Task: estimate the ωB97M-V//ωB97X-D3(BJ) result for gaseous SiHClI⁺ (cation of: chloroiodosilyl radical).
Answer: ground-state multiplicity 1

Task: estimate the rev-vdW-DF2 result for N in place of one Ru atom in the top plane of the Ru(10-11) surface (N relaxes off the site).
Answer: N height above the topmost atoms of the clean surface 0.24 Å, shift of N from its lattice site 1.95 Å, shortest N–Ru distance 1.96 Å, Bader charge of the nitrogen atom -0.90 e and maximum displacement of the host atoms 0.08 Å

Task: estimate the RPBE//r²SCAN+rVV10 result for the reaction Br* + H* → HBr (ligand's removal by adsorbed hydrogen; following HBr → Br* + H*) on clean (111) surface of Ir (1.02 nm² simulation cell) (remark: not checked against measurements).
Answer: overall reaction energy, products separated 0.98 eV, reaction energy, final state = products on the surface before desorption 1.18 eV and energy of desorption of the gaseous product -0.20 eV

Task: estimate the harmonic transition-state theory on rev-vdW-DF2 result for the dissociation of adsorbed CH2NH2 into adsorbed CH2 and NH2 on the Si-terminated (112) surface of tetragonal MoSi2 (remark: this method missed its lab check on barriers).
Answer: log₁₀ of the forward rate constant k_f (s⁻¹) at 200 °C 3.0, log₁₀ of the forward rate constant k_f (s⁻¹) at 300 °C 4.8, log₁₀ of the forward rate constant k_f (s⁻¹) at 400 °C 6.0 and log10(k_rev/s⁻¹) at 300 °C, per site at unit coverages -3.6

Q: What does PBEsol on HSE06 geometries give for a C_N-P_Si pair in β-trisilicon tetranitride in P63/m (charge -1, spin 1/2, on the N site with 3 Si at a mean 1.74 Å, about Cs symmetry, nucleus: Si with 4 N at 1.68 to 1.74 Å, 3.0 Å from the atom with the most spin, mean of 2 alike) (remark: this charge is never the stable one)?
A: The Voronoi spin population of the atom is 0.046 electrons.

Task: estimate the ωB97X-D3(BJ) result for gaseous CoHCl2 (name: dichlorohydridocobalt).
Answer: distance between Co and H 1.447 Å, center-to-ligand Co-Cl separation 2.080 Å, angle between two Co–Cl bonds 177 deg, smallest ∠(Cl–Co–H) 91 deg and largest Cl–Co–H bond angle 92 deg

Q: What does HSE06 on r²SCAN+rVV10 geometries give for scandium-doped wurtzite AlN (33.3% of cation sites) with dopants filling consecutive basal planes in turn (zero stress, Al32Sc16N48 supercell, lowest-energy unconstrained polarization switching path found for 48 formula units)?
A: The calculated electronic band gap (at the transition state) is 4.28 eV.

Q: What does LAK ΔSCF on r²SCAN geometries give for an In atom (with a share of the trapped electrons; neighbours O at 2.22, 2.30, 2.31 and 2.42 Å; nearest metal Ga at 2.57 Å; 2.07 Å from the defect) at an O vacancy holding one H (charge -1; as H on metal; the missing O was bonded to 2 In, 1 Ga and 1 Zn; nearest metals Ga at 1.9 Å, Zn at 1.9 Å, In at 2.1 Å, In at 2.3 Å and In at 3.7 Å) in amorphous In-Ga-Zn oxide (In:Ga:Zn = 3:1:2) (remark: not checked against measurements; a learned potential made the glass; metals trap two of the electrons, and in HSE06 such forms are almost never as stable as charge +1; without the cell's charged background, about 0.2 eV higher per unit of positive charge)?
A: The E_B(In 3d) − ⟨E_B(In 3d, defect-free film)⟩ is 0.19 eV.

Task: estimate the rev-vdW-DF2 result for SiClI2 surface species on a NbSi2(10-12) slab with silicon termination.
Answer: shortest Si–Nb bond length between adsorbate and surface 2.56 Å, shortest I–Si bond length between adsorbate and surface 3.07 Å, shortest I–Nb bond length between adsorbate and surface 3.11 Å, intramolecular Cl–Si bond length of the adsorbed species 2.10 Å and max. Si-I bond length (adsorbate) 2.71 Å

Q: What does LAK on r²SCAN geometries give for an O atom (bonded to 1 Ga and 3 Zn; 2.46 Å from the defect) at interstitial H (charge -1; as a hydroxyl; nearest metals Ga at 2.4 Å, Zn at 2.4 Å, Zn at 2.6 Å, Zn at 2.7 Å and Zn at 2.9 Å) in amorphous indium gallium zinc oxide with an atomic ratio of In:Ga:Zn = 2:1:2 (remark: such values missed their lab check; a learned potential made the glass; metals trap two of the electrons, and in HSE06 such forms are almost never as stable as charge +1; includes a lasting rearrangement of the glass)?
A: The ¹⁷O quadrupolar coupling constant C_Q is 1.95 MHz.

Q: What does RPBE//rev-vdW-DF2 give for the reaction H2* → 2 H* on Mo(321) precovered with 5.4 SiCl per nm² (1.11 nm² cell) (remark: the layer is metastable)?
A: The energy of the activated complex relative to the reactant in the gas phase is 0.07 eV and the E_TS(covered) − E_TS(clean), both relative to the gas phase is 0.32 eV.

Task: estimate the DD-PBE0 result for Y substituting for Al at the (10-14) twin boundary in corundum Al2O3 (charge 0, one solute atom per 0.67 nm²) (remark: not checked against measurements; the fracture surfaces are metastable).
Answer: Rice-Wang ΔW_sep per solute, most favorable free-surface site on either side of the fracture (< 0 embrittling) -1.09 eV

Task: estimate the PBE0-D3(BJ)//ωB97X-D3(BJ) result for the gas-phase dissociation ZnEt(SH) → Zn(SH) + C2H5 (remark: not checked against measurements).
Answer: bond dissociation energy D_0 2.74 eV

Task: estimate the HSE06+rVV10 on r²SCAN+rVV10 geometries result for one Ca atom on a perfect, vacancy-free 1T-HfSe2 ML sheet (freestanding) (remark: not checked against measurements; may not be converged).
Answer: permeation barrier across the sheet, referenced to the landing site 4.47 eV

Task: estimate the vdW-DF2 result for C2H2 adsorbed on bare NiAl(110) (coverage 1.08 per nm², intact) (remark: the same calculation in r2SCAN+rVV10 missed its lab check).
Answer: E_ads (negative for stable adsorption) -1.19 eV

Q: What does PBE0-D3(BJ)//ωB97X-D3(BJ) give for the product complex of the gas-phase protolysis Ru(C2H5)Cp(CO)2 + HCl → Ru(C2H5)Cl(CO)2 + CpH (singlet spin state) (remark: not checked against measurements)?
A: The H_rel (298 K, separated reactants as zero) is 16.2 kJ mol⁻¹.

Task: estimate the r2SCAN meta-GGA result for a Ga atom (neighbours O at 1.79, 1.84, 1.87 and 1.87 Å; nearest metal Ga at 3.08 Å; 2.82 Å from the defect) at interstitial H (charge +1; as a hydroxyl; nearest metals Ga at 2.4 Å, In at 2.6 Å, Zn at 2.6 Å, Ga at 2.8 Å and In at 3.1 Å) in amorphous In-Ga-Zn oxide (In:Ga:Zn = 3:2:1) (remark: such values missed their lab check; a learned potential made the glass; the sign means little, as η is near 1).
Answer: ⁷¹Ga quadrupolar coupling constant C_Q -14.0 MHz and EFG tensor asymmetry 0.93

Q: What does r²SCAN + T-matrix and Boltzmann transport give for a Te_C center in 3C-carborundum (q = +2, n_def = 1 × 10²⁰ cm⁻³, no scattering by free carriers) (remark: this method missed its lab check on dopants that give free carriers; the defect's scattering is probably a little low; may not be converged in the phonon mesh)?
A: The κ_ph at 300 K for a 20 nm phonon-boundary scattering length is 28.2 W m⁻¹ K⁻¹, the κ_ph at 300 K for a 100 nm phonon-boundary scattering length is 58.4 W m⁻¹ K⁻¹ and the κ_ph at 300 K for a 1000 nm phonon-boundary scattering length is 89.6 W m⁻¹ K⁻¹.

Task: estimate the ωB97M-V/SMD//B3LYP-D4 result for the second intermediate in the aqueous cleavage of the Si-Si bond of SiH(OSiH3)(SiH3)-SiH3 (a cluster model of silicon's native oxide) by F⁻ (3 further explicit waters, etchant at 1 mol/L, associative path; at this point: with the bond broken and a new group on the center).
Answer: IAO charge on the central Si atom 1.28 e, q_IAO(leaving Si) -0.30 e and Si-F Wiberg bond order (new bond) 0.57

Q: What does scalar-relativistic r²SCAN give for a neutral Ca atom interacting with a neutral Lu atom in vacuum (lowest electronic state obtained, classical binary collision, repulsive part of the potential only, calcium on lutetium at rest, incident energy in the lab frame) (remark: not checked against measurements)?
A: The nuclear stopping cross-section S_n(E) at E = 123 eV is 158 eV Å², the nuclear stopping cross-section S_n(E) at E = 369 eV is 290 eV Å², the nuclear stopping cross-section S_n(E) at E = 1229 eV is 525 eV Å² and the nuclear stopping cross-section S_n(E) at E = 3687 eV is 826 eV Å².

Task: estimate the HSE06 hybrid DFT result for a Vac_O-Vac_O pair in hexagonal lanthanum(III) oxide in P-3m1 (charge -2, spin 1, on the O site with 6 La at a mean 2.73 Å and the O site with 4 La at a mean 2.39 Å, about Cs symmetry, nucleus: La with 7 O at 2.35 to 2.80 Å, 5.36 Å from the atom with the most spin, mean of 2 alike).
Answer: Voronoi spin population of the atom 0.025 electrons, l = 1 component of the spin population in the atom's PAW sphere 0.001 electrons, integrated d spin density inside the atomic PAW sphere 0.009 electrons and atomic f spin population ρ_f (PAW sphere) 0.003 electrons

Q: What does r²SCAN+rVV10 give for tetragonal (P42/nmc) Hf0.5Zr0.5O2 with Gd on 3.12% of the cation sites and F on 1.56% of the anion sites (stress-free, one quasi-random Zr16Hf15GdO63F cell)?
A: The effective coordination number (ECN) of O is 3.3, the average bond length of O is 2.149 Å, the effective coordination number (ECN) of F is 3.3 and the average bond length of F is 2.267 Å.

Q: What does CCSD(T)//ωB97X-D3(BJ) give for the gas-phase dissociative ionization e⁻ + MoFCl2 → MoCl2⁺ + F + 2 e⁻ (remark: not checked against measurements)?
A: The minimum energy thermochemically required for the reaction at 0 K is 13.83 eV.

Task: estimate the HSE06 on r²SCAN geometries result for an In atom (bonded to 4 O; to 5 O without the defect; 3.94 Å from the defect) at an O vacancy holding one H (charge -1; as H on metal; the missing O was bonded to 3 In; nearest metals In at 2.1 Å, In at 2.1 Å, In at 3.1 Å, In at 3.6 Å and Ga at 3.7 Å) in amorphous indium gallium zinc oxide with an atomic ratio of In:Ga:Zn = 10:1:1 (remark: such values missed their lab check, which had only other elements; a learned potential made the glass; it may ionize in a larger cell; metals trap two of the electrons, and in HSE06 such forms are almost never as stable as charge +1; includes a lasting rearrangement of the glass).
Answer: quadrupole coupling constant C_Q of ¹¹⁵In -178 MHz

Q: What does r²SCAN+rVV10 give for a 4-atom Ir cluster on TiN(111), with a full layer of O in the places of the next N (unreacted with the surface) (remark: this method missed its lab check; an idealized termination; the flat form isn't level)?
A: The energy of the heaped or upright form less the flat-lying form is -0.78 eV.

Task: estimate the PBEsol on HSE06 geometries result for an Al_N center in wurtzite aluminium nitride in P63mc (charge -1, spin 1/2, about Cs symmetry, nucleus: N with 4 Al at 1.85 to 1.93 Å, 3.33 Å from the atom with the most spin, mean of 2 alike) (remark: the sign means little, as η is near 1).
Answer: e²Qq/h (¹⁴N) -0.46 MHz

Task: estimate the r²SCAN+rVV10 result for one K atom on free-standing graphene with a Stone-Wales defect (where it lands).
Answer: K Bader charge 0.90 e and d_min(K–C) 2.80 Å

Task: estimate the CCSD(T)//PBE0-D3(BJ) result for the gas-phase reaction Hf(OEt)4 → Hf(OH)(OEt)3 + C2H4 (remark: not checked against measurements).
Answer: ΔH‡_298K for a single step 279.3 kJ mol⁻¹

Q: What does ωB97M-V/SMD//B3LYP-D4 with 12 explicit outer waters give for [Ce(C2H4NO2)(H2O)7]²⁺ in aqueous solution (tricapped trigonal prismatic, doublet, ligand bound by 2 carboxyl O; ligand, in any protonation state: glycinate)?
A: The Σq_IAO(outer H2O) is 0.37 e.

Task: estimate the ωB97M-V//PBE0-D3(BJ) result for the gas-phase reaction Al(N(CH3)2)2Cl → AlH(N(CH3)2)Cl + CH3NCH2 (remark: this method missed its lab check on main-group barriers).
Answer: activation enthalpy ΔH‡ at 298 K, one step 176.0 kJ mol⁻¹

Task: estimate the r2SCAN meta-GGA result for an O atom (bonded to 1 Ga and 2 Zn; 3.63 Å from the defect) at an O vacancy (charge +2; the missing O was bonded to 2 In and 1 Zn; nearest metals In at 2.5 Å, Zn at 2.6 Å, In at 2.7 Å, Ga at 3.3 Å and Ga at 3.6 Å) in amorphous InGaZnO4 of low density (4.75 g/cm³) (remark: such values missed their lab check; a learned potential made the glass; the structure isn't a minimum in HSE06; includes a lasting rearrangement of the glass).
Answer: ¹⁷O quadrupolar coupling constant C_Q 3.71 MHz and EFG tensor asymmetry 0.53

Q: What does RPBE give for the Al vacancy on Al-terminated I4/mmm Al4Ca(101) (ideal cut, lowest-energy termination) (remark: not checked against measurements; this ideal face wouldn't be stable in equilibrium)?
A: The E_f^eff at 300 °C (relative to stoichiometric bulk) is 0.43 eV.